Simulation summary

Crystal & Symmetry & Functional & Result \\
\hline
Ga2Mg2Sr & I4/mmm & r2SCAN & magnitude of the Mg quadrupole coupling constant 1.65 MHz; maximum magnesium nuclear quadrupole resonance (NQR) frequency 0.495 MHz; EFG tensor eigenvalue Vzz for Ga -0.98 ×10²¹ V/m²; EFG asymmetry parameter η at the Ga site 0.00; magnitude of the Ga quadrupole coupling constant 4.07 MHz; maximum gallium nuclear quadrupole resonance (NQR) frequency 2.04 MHz \\
Mn4TaTi3 & Pmmm & r2SCAN & shear modulus of elasticity 74.1 GPa; E 188 GPa; Poisson's ratio ν 0.27; D_calc 8.21 g/cm³; bulk modulus (K) 137 GPa; universal elastic anisotropy index 0.38 \\
Ga2InCa5 & I4/mcm & r2SCAN & plasma frequency 2.27 eV; root-mean-square Fermi velocity 3.30 ×10⁵ m/s; ρ0λ product 33.6 ×10⁻¹⁶ Ω m²; ωp,min 2.12 eV; maximum plasma frequency 2.55 eV; resistivity × MFP along the best axis 28.9 ×10⁻¹⁶ Ω m² \\
Ni7YO12 & Im-3 & r²SCAN+U & Js 0.44 T; Fermi-level spin polarization 100 % \\